Simulation summary

2×1-reconstructed Si(001) with all other surface sites terminated by H, reaction GeH3Cl(g) → GeH3* + Cl* (dissociative adsorption) at the two atoms of one dimer (bare Si and bare Si), lateral cell size 2.36 nm² by r2SCAN+rVV10 => out-of-plane dipole moment change per cell from the starting surface to the transition state (outward positive) 0.50 e Å, Hirshfeld partial charge of the reacting Ge at the TS 0.32 e, Hirshfeld partial charge of the reacting Cl at the TS 0.01 e, change in the cell's outward dipole (with the products adsorbed, from the surface before the step) -0.05 e Å